Simulation summary

Compound & Symmetry & Case & Theory & Remark & Result \\
\hline
clean (10$\bar{1}$0) facet of wurtzite ZnO & - & band of the Mo-O stretch of O bonded to Mo and Zn (one mode per cell) at the reacting site after the step MoO2Cl2 → MoO2Cl* + Cl*, 1.3 nm² cell & r2SCAN+rVV10 & such values missed their lab check in r2SCAN+rVV10; the product may have lower forms & harmonic frequency 867 cm^-1 \\
gaseous HfBr(NMe2) & - & name: bromo(dimethylamido)hafnium & binary-encounter-Bethe (BEB) theory on G0W0 levels//ωB97X-D3(BJ) & not checked against measurements; the spin-orbit correction may lower a closed shell slightly too much & total electron-impact ionization cross section at 50 eV 18.4 Å²; total electron-impact ionization cross section at 70 eV 18.7 Å²; total electron-impact ionization cross section at 100 eV 17.6 Å²; total electron-impact ionization cross section at 200 eV 13.4 Å²; total electron-impact ionization cross section at 500 eV 7.67 Å²; total electron-impact ionization cross section at 1000 eV 4.60 Å² \\
2H-MoS2 & P63/mmc & C on S's site next to F on S's site, 2H polytype, at the measured lattice, charge -1, Cs symmetry, local vibrational mode: the 3rd highest of 4 & r2SCAN meta-GGA & - & harmonic isotopic shift Δν relative to ¹²C on ¹³C labeling of the defect's C atom -21.0 cm^-1 \\
third transition state in the aqueous cleavage of the Si-B bond of Si(OH)3-BH3⁻ (a cluster model of boron-doped silicon) by F⁻ & - & 3 further explicit waters, etchant at 1 mol/L, dissociative path; at this point: Si-F forms & B3LYP-D4/C-PCM & continuum solvation is poor at so high a charge & r(Si–B_leaving) 2.780 Å; abs(ν$_{imag}$) 173 cm^-1; bond-forming Si–F distance 2.389 Å; angle θ between the incipient bond and the bond to the leaving group (LG) 154 deg \\